DFT results

We ran PET-MAD-S 1.6 (machine-learned potential) on Al4P2AsSb (Cm) (on the lattice of Ga4P2AsSb) and found that its compression modulus is 70 GPa.
We ran PBEsol on Mn2HgGe (Pmmm) and found that its N(E) within ~0.2 eV of E_F is 0.761 states/eV per atom, its average v_F is 2.834 10⁵ m/s, its spin polarization P close to the Fermi level is -31.25 % and its maximum local spin moment is 2.996 μB.
We ran PBE on TiRuSi2 (Pmn21) and found that its volume is 14 Å³/atom.
When alpha-quartz GeO2 (P3221) is calculated with PBEsol, the unit-cell parameter a is 4.987 angstrom, the unit-cell parameter c is 5.692 angstrom, the mass density is 4.252 g/cm³, the average distance from each atom to its closest neighbor is 1.754 angstrom and the smallest separation between any germanium atom and another atom is 1.754 angstrom. In experiments on it, a = 4.987, c = 5.652 Å (α-quartz type, 299 K) and the density is 4.23 g/cm³ (trigonal, C8 type).
When hexagonal Ge5C (P-62m) is calculated with LDA, the formation energy is 0.3 eV/atom.
We ran SevenNet-l3i5 (machine-learned potential) on orthorhombic SrCaH4 (Pmn21) and found that its shear modulus (VRH average) is 24.25 GPa, its VRH Young's modulus is 61.13 GPa, its VRH Poisson's ratio is 0.261, its polycrystalline P-wave velocity is 5.250 km s⁻¹, its transverse wave speed c_T in a polycrystalline solid is 2.987 km s⁻¹ and its Debye temperature derived from elastic moduli is 416.0 K.
We ran PBE on trigonal Ba2LaFe3O9 (P-3m1) (at 2.5 GPa) and found that its magnetization M is 0.7 μB per atom.
We ran PET-MAD-S 1.6 (machine-learned potential) on trigonal GaAl3N4 (P3m1) and found that its volume is 11 Å³/atom.
We ran PBEsol on monoclinic CdMnSeTe (Cm) (-1.5% uniaxial strain along [100]) and found that its unit-cell parameter a is 7.285 angstrom, its unit cell dimension b is 4.377 angstrom, its unit-cell parameter c is 7.516 angstrom, its mass density is 5.454 g/cm³, its average distance from each atom to its closest neighbor is 2.552 angstrom and its min. Cd–1NN distance is 2.635 angstrom.
We ran PBEsol on orthorhombic Hg2ZnS2Se (Imm2) and found that its volume is 24 Å³/atom.
We ran PBE on hexagonal Y2InGaO6 (P-6m2) (at 6 GPa) and found that its ΔV/V is -3.640 %.
We ran PBE on trigonal MgCu2N2 (P-3m1) and found that its N(E) within ~0.2 eV of E_F is 0.675 states/eV per atom, its shear modulus (VRH average) is 50.49 GPa, its VRH Young's modulus is 132.8 GPa, its elastic tensor component C11 is 209.0 GPa, its elastic tensor component C12 is 99.31 GPa and its elastic tensor component C13 is 88.98 GPa.
When an atomically thin sheet of palladium bromide (PdBr2) is calculated with rSCAN, the WF is 5.6 eV.
When trigonal Cu2InGaO4 (P-3m1) (+1.2% biaxial strain in the (0001) plane) is calculated with PBE, the lowest Γ-point phonon frequency excluding acoustic modes (imaginary reported as negative) is 45.94 cm^-1.
When ReSeTe (R3m) is calculated with r²SCAN+rVV10 (remark: doubtful: it includes the strain energy of another functional's geometry), the formation energy is 0.1 eV/atom.
We ran LDA on rhombohedral Fe2Co2Ni (R3m) (-1.5% uniaxial strain along [11-20]) and found that its magnetization M is 1.6 μB per atom.